First-principles data

Compound & Space group & System & Theory & Result \\
\hline
monoclinic As$_{2}$Cs$_{3}$ & C2/c & - & HSE06 & magnitude of the largest As magnetic moment within atomic spheres 0.15 μB \\
trigonal As$_{2}$C$_{2}$Hf$_{3}$Nb & P3m1 & - & r²SCAN & number of 5d electrons per hafnium atom in filled states 2.9; number of 4d electrons per niobium atom in filled states 4.1; mean energy of the filled niobium 4d states measured from the Fermi level -3.06 eV; number of 2p electrons per carbon atom in filled states 3.3; mean energy of the filled carbon 2p states measured from the Fermi level -3.55 eV; number of 4s electrons per arsenic atom in filled states 1.5 \\
tetragonal IrRh$_{4}$Ta$_{5}$ & P4/mmm & - & r²SCAN & formation enthalpy -0.53 eV per atom \\
Ba5As2O2 & Fmmm & - & HSE06 & calculated E$_{g}$ 1.31 eV \\
monoclinic F$_{7}$SnTa & P2$_{1}$/m & 119Sn Mössbauer parameters & r²SCAN & δ$_{IS}$ (Sn, rel. to CaSnO$_{3}$ or SnO$_{2}$) 4.33 mm/s; quadrupole splitting (QS) at the Sn site 0.89 mm/s; electric field gradient V$_{zz}$ at Sn -10.5 ×10²¹ V/m²; asymmetry parameter of the electric field gradient at Sn 0.42 \\
orthorhombic Pd$_{8}$SbSn$_{2}$ & Immm & - & r²SCAN & imaginary dielectric function ε$_{2}$ (interband only) at 0.5 eV 78; imaginary dielectric function ε$_{2}$ (interband only) at 0.75 eV 53; imaginary dielectric function ε$_{2}$ (interband only) at 1 eV 42; imaginary dielectric function ε$_{2}$ (interband only) at 1.25 eV 27; imaginary dielectric function ε$_{2}$ (interband only) at 1.5 eV 20; imaginary dielectric function ε$_{2}$ (interband only) at 2 eV 17 \\
GdRuO4 & C2/c & - & r²SCAN & linear pressure coefficient of E$_{g}$ -9.1 meV/GPa; calculated volume deformation potential of the band gap a$_{V}$ 1.45 eV; calculated rate of change of the minimum vertical gap with the natural logarithm of volume 1.30 eV; relative change in magnetic moment per unit volumetric strain, (dM/M)/(dV/V) 0.07; B 160 GPa \\
BiCuO2 & P21/m & - & r2SCAN+rVV10 & electron effective mass at 5° from the normal to the ab plane 0.31 mₑ; b-axis electron effective mass 0.52 mₑ; conduction-band effective mass at 5° from the a axis 0.58 mₑ \\
rhombohedral CuGaRh$_{2}$Sc$_{4}$ & R$\bar{3}$m & - & r²SCAN & CIE L* 64; CIELAB a* 9; CIELAB yellow-blue coordinate b* -3; C*$_{ab}$ 10 \\
tetragonal AgBeCl$_{4}$ & I$\bar{4}$ & - & HSE06 & calculated E$_{g}$ 1.34 eV \\
Ni2AlSi & P21 & - & r²SCAN & average Bader volume of Ni 14.1 Å^3; average Bader volume of Al 5.1 Å^3; average Bader volume of Si 12.6 Å^3 \\
monoclinic HoLiO$_{12}$P$_{4}$ & C2/c & - & r²SCAN & average Bader volume of Li 3.1 Å^3; average Bader volume of Ho 12.8 Å^3; average Bader volume of P 2.8 Å^3; average Bader volume of O 15.8 Å^3 \\
TaNb3Ru4 & P4/mmm & - & r²SCAN & number of 5d electrons per tantalum atom in filled states 3.7; mean energy of the filled tantalum 5d states measured from the Fermi level -3.76 eV; number of 4d electrons per niobium atom in filled states 4.1; mean energy of the filled niobium 4d states measured from the Fermi level -2.92 eV; number of 4d electrons per ruthenium atom in filled states 7.3; mean energy of the filled ruthenium 4d states measured from the Fermi level -3.16 eV \\
tetragonal RhSi$_{2}$TcYb & I$\bar{4}$m2 & - & r²SCAN & net magnetic moment μ 0.00 μB/atom \\
hexagonal B$_{2}$BaPt$_{8}$Sr & P6/mmm & - & r²SCAN & closest Pt–B contact distance 2.21 angstrom; d$_{NN}$(Pt–Pt) 2.78 angstrom; closest Ba–Pt contact distance 3.18 angstrom; closest Sr–Pt contact distance 3.24 angstrom \\
rhombohedral Rh$_{4}$YZr$_{3}$ & R$\bar{3}$m & - & r²SCAN & ω$_{p}$ 3.60 eV; rms Fermi velocity ⟨v_F²⟩^(1/2) 4.51 ×10⁵ m/s; ρ$_{0}$ × λ 18.0 ×10⁻¹⁶ Ω m²; smallest intraband plasma frequency 3.19 eV; maximum plasma frequency 3.79 eV; product of resistivity and electron mean free path along the most favourable axis 16.5 ×10⁻¹⁶ Ω m² \\